First-principles data

Crystal; Symmetry; Case; Method; Result
monoclinic LiWO3(OH)·H2O; P21; -; HSE; computed E_gap 3.93 eV
tetragonal TiSb2; I4/mcm; element: Sb; PBEsol, harmonic; "lowest Γ-point optical phonon frequency (PBEsol, negative if imaginary) 88 cm-1; PBEsol maximum zone-center phonon frequency without the nonanalytic term 288 cm-1; lowest cell-doubling zone-boundary phonon frequency from PBEsol (imaginary frequencies given as negative) 74 cm-1; PBEsol frequency of the most unstable phonon mode (negative, or 0 if no mode is unstable) 0 cm-1; maximum phonon frequency (PBEsol) 288 cm-1; mean vibrational frequency calculated with the PBEsol functional 158 cm-1"